Computed values

| crystal | space group | case | method | remark | result |
|---|---|---|---|---|---|
| amorphous Ga₂O₃ | - | H atom (nearest O at 0.991 and 1.82 Å; its O has Ga at 1.87 Å (which has 4 O), Ga at 1.96 Å (5 O)) at an O vacancy holding two H (charge +1; as one H on metal and a hydroxyl; the missing O was bonded to 3 Ga; nearest metals Ga at 2.0 Å, Ga at 2.2 Å, Ga at 2.6 Å, Ga at 2.7 Å and Ga at 2.9 Å) | r²SCAN | a learned potential made the glass; this form is never the stable one in HSE06 | Ns↑ − Ns↓ in the atom's PAW sphere 0.005 electrons |
| Cu_2/TiN(111)-Ti (clean surface, Ti-terminated) | - | lowest-energy isomer identified, without surface reaction | r2SCAN+rVV10 | this method missed its lab check; the program warned about an electronic state; the slab's magnetism may be an artefact | Eb = [n E_adatom/slab − E_cluster/slab − (n − 1) E_slab]/n 0.14 eV; energy required to detach a single atom from the cluster onto the bare surface as an isolated adatom 0.28 eV; energy per atom relative to the bulk metal 0.18 eV; binding energy per atom relative to free atoms (positive = bound) 3.96 eV |
| a-Al₂O₃ (7.2 OH/nm²) | - | reaction O-H* + SiH3Cl → O-SiH3* + HCl, simulation cell cross-section 1.11 nm² | optB88-vdW//r2SCAN+rVV10 | r2SCAN+rVV10 missed its lab check on barriers; a higher saddle may lie on the way; includes a surface proton's move; one patch of a glass that a learned potential made; other bonds change too; the saddle may be that of another motion; the slab has a lower form | Ea from the adsorbed state 0.71 eV |
| gas-phase reaction MoOCl4 + Si(NH2)(OSiH3)3 → Mo(NHSi(OSiH3)3)(OH)Cl4 | - | second reactant: a molecular model of an amino group on oxide; surface modeled: silicon oxynitride | ωB97M-V//ωB97X-D3(BJ) (ωB97X-V for some structures) | - | Eckart tunnelling factor κ at 100 °C for the highest TS 2.2; Eckart tunnelling factor κ at 200 °C for the highest TS 1.6; Eckart tunnelling factor κ at 300 °C for the highest TS 1.4; Eckart tunnelling factor κ at 400 °C for the highest TS 1.2 |
| NiSi | Pnma | randomly placed Si vacancies, 3.1 per 100 lattice sites, or 6% of the Si sites, atoms at rest, averaged over directions | LDA + Kubo-Greenwood on PBEsol geometries | not checked against measurements; a cell changed shape, which a film might not allow | residual resistivity ρ0 35.7 uOhm cm; specific residual resistivity of the defects ρ0/c 11 μΩ cm per % of sites |
| theta-TaN | P-6m2 | Si on N's site | RPBE | not checked against measurements | defect relaxation volume 12.8 Å3; formation energy sensitivity to equibiaxial tensile strain in the (001) plane, ∂E_form/∂ε -407 meV/%; dE_f/dε (uniaxial stress ∥ [100], tensile ε > 0) -144 meV/% |
| hexagonal La₂O₃ | P3̄m1, trigonal | Sc_La defect | HSE06 | the carriers may be the host's own; a charge may not be stable | highest thermodynamically stable charge state 2 e |
| gas-phase reaction SnH3(CF3) → SnH3 + CF3 | - | - | a collision-limit estimate on ωB97M(2)//PBE0-D3(BJ) | not checked against measurements | upper-bound log10 k(p→∞) at 200 °C, with k in s⁻¹ -12.6; upper-bound log10 k(p→∞) at 300 °C, with k in s⁻¹ -7.3; upper-bound log10 k(p→∞) at 400 °C, with k in s⁻¹ -3.5 |
| sublimation Al2(C2H7N2)2(Me)4(s) → Al2(C2H7N2)2(Me)4(g) (C2H7N2 has SMILES CN(C)[NH-]) | - | molecular crystal, P1̄, Z = 1 per primitive cell, hypothetical packing taken from the Ga analogue | PBE0-D4//rev-vdW-DF2 | the same calculation in rev-vdW-DF2 missed its lab check on differences between like compounds | ΔE_sub (static, no vibrations) 90.9 kJ/mol; latent heat of sublimation at 298 K 85.2 kJ/mol; DFT-D4 dispersion term in the electronic sublimation energy 91.7 kJ/mol |
| Ge-I | - | O_Ge defect | HSE06 | a further charge may be stable; this method missed its lab check | highest thermodynamically stable charge state 0.00 e |
| In-Ga-O in the amorphous phase (In:Ga at. ratio 1:5) | - | H atom (neighbours Ga at 1.96 Å (which has 4 O); nearest O at 2.62 and 2.63 Å; H at 0.884 Å) at an O vacancy holding two H (charge +1; as H2; the missing O was bonded to 3 Ga; nearest metals Ga at 2.2 Å, Ga at 2.2 Å, Ga at 2.5 Å, In at 3.5 Å and Ga at 3.7 Å) | LAK on r2SCAN geometries | a learned potential made the glass; it may ionize in a larger cell; this form is never the stable one in HSE06 | Ns↑ − Ns↓ in the atom's PAW sphere 0.041 electrons |
| Cu self-diffusion along the Σ13 (320)[001] symmetric tilt grain boundary in fcc Cu | - | - | PBEsol | the same calculation in r2SCAN missed its lab check | diffusion barrier of the Cu vacancy along [001] 0.50 eV; Cu self-interstitial Em ∥ [001] 0.54 eV |
| SiO₂ on Si₀.₇₅Ge₀.₂₅(001) strained to the silicon lattice | - | Si dangling bond (backed by two Si and one Ge, a centre of the Pb family) near the interface, 0.9 Å into the Si0.75Ge0.25 from interface 1, total charge 0, reaction: Si-H + H′2 → Si-H′ + HH′ | HSE06 + transition-state theory with a kT/h prefactor | one path at one site in one model; this method missed its lab check | log10 of the ZPE-corrected forward rate constant in s⁻¹ at 125 °C -18.5; log10 of the ZPE-corrected forward rate constant in s⁻¹ at 400 °C -5.5; common logarithm of the zero-point-corrected back-reaction rate in s⁻¹ at 125 °C -17.1; common logarithm of the zero-point-corrected back-reaction rate in s⁻¹ at 400 °C -4.6 |
| gas-phase oxidative addition Ru(acac)2(CO) + NH3 → RuH(acac)2(NH2)(CO) | - | acac: acetylacetonate | ωB97X-D3(BJ) | a species has a lower, rearranged form; the path may end in a higher isomer of the product | ΔrS(298 K, 1 bar) -162.4 J/(mol K); ΣZPE(products) − ΣZPE(reactants) 4.4 kJ/mol |
| isolated slab with 5 metal-atom layers built from bulk P21/c Hf₀.₅Zr₀.₅O₂ in the (1̄11) orientation | - | alternating Hf and Zr planes, 4 O per surface per 44 Å² cell replaced by 2 F each | r2SCAN+rVV10 | not checked against measurements | mean cation q_Bader (cation layer 1 from the higher-E_vac face) 2.74 e; mean cation q_Bader (cation layer 2 from the higher-E_vac face) 2.67 e; mean cation q_Bader (cation layer 3 from the higher-E_vac face) 2.67 e; mean cation q_Bader (cation layer 4 from the higher-E_vac face) 2.67 e; mean cation q_Bader (cation layer 5 from the higher-E_vac face) 2.74 e |
| F-loss channel forming CF₂Cl⁻ in DEA to gaseous CF₃Cl | - | - | CCSD(T)//ωB97X-D3(BJ) | not checked against measurements | thermochemical reaction threshold ΔE(0 K) 3.21 eV |
| 4H-CSi | - | Ca_C defect, Wyckoff 2b site, 4-fold coordinated by Si, mean neighbour distance 1.88 Å | r2SCAN with HSE06 band edges | such peaks were too low in GaN | luminescence peak if a centre of charge +1 captures a hole radiatively 1.34 eV |
| a-InGaZnO₄ at a low density of 4.75 g/cm³ | - | O atom (bonded to 3 In; 3.11 Å from the defect) at an O vacancy holding one H (charge +1; as H on metal; the missing O was bonded to 2 In and 1 Zn; nearest metals In at 1.7 Å, In at 2.4 Å, Ga at 3.1 Å, Zn at 3.3 Å and In at 3.6 Å) | LAK on r2SCAN geometries | such values missed their lab check; a learned potential made the glass | ¹⁷O quadrupolar coupling constant C_Q 5.21 MHz |
| a-Al₂O₃-coated a-InGa₃Zn₂O₈ | - | Al atom (bonded to 5 O at 1.77 to 2.06 Å; 3.4 Å into the amorphous Al2O3 from the interface) in a stack | HSE06 ΔSCF | atoms' shifts narrowly missed their lab check; one small model of the interface; the frozen core made Al's shifts 12% off in test molecules | Al 2p chemical shift from the average binding energy in the bulk-like region of the amorphous Al₂O₃ 0.29 eV |
| cristobalite-like GeSe2 | I-42d | O on Se's site | r2SCAN+rVV10 | - | Bader charge on O for defect charge state q = 0 -1.23 e; Bader charge on O for defect charge state q = -2 -1.23 e |
| (224̄1)[11̄00] symmetric tilt grain boundary of hcp Os | - | - | LAK + Landauer transport | the same calculation in r2SCAN missed its lab check | resistance-area product 0.807 fΩ m²; 1 − T̄ (T̄ = mean electron transmission probability) 48.4 %; Landauer conductance per unit cross-sectional area 0.5991 ×10¹⁵ S/m² |
| Sr–Ag pair (neutral atoms, isolated) | - | spin treatment: unrestricted, state: lowest found | scalar-relativistic r2SCAN | - | 2M_S at R = 1.4 Å 1; 2M_S at R = 1.5 Å 1; 2M_S at R = 1.6 Å 1; 2M_S at R = 1.8 Å 1; 2M_S at R = 2 Å 1; 2M_S at R = 2.2 Å 1 |
| Sb₄Ta₅ | I4/m, tetragonal | r2SCAN-relaxed structure | r2SCAN with spin–orbit coupling | - | Sharvin conductance per unit area through the (001) plane 0.287 ×10¹⁵ S/m²; Sharvin conductance per unit area through the (100) plane 0.228 ×10¹⁵ S/m²; Sharvin conductance per unit area through the (110) plane 0.214 ×10¹⁵ S/m²; Sharvin conductance per unit area through the (101) plane 0.281 ×10¹⁵ S/m²; Sharvin conductance per unit area through the (111) plane 0.275 ×10¹⁵ S/m² |
| bond scission in adsorbed C₂H₆ to give 2 CH₃* on the Si/Ti-terminated surface of Ti₅Si₃(0001) | - | - | rev-vdW-DF2 | this method missed its lab check; the program warned about an electronic state | activation energy (Ea) relative to the adsorbed reactant state 1.66 eV; TS energy vs. gas-phase reactant 1.29 eV |